decomposition of the BH adsorbate to B and H adatoms on molybdenum (111) by rev-vdW-DF2 → B-H distance in the transition state (breaking bond) 1.86 Å, magnitude of the transition state's imaginary frequency (rigid slab) 635 cm-1, net Bader charge on the adsorbate in the transition state -0.97 e, zero-point correction to the forward barrier -0.06 eV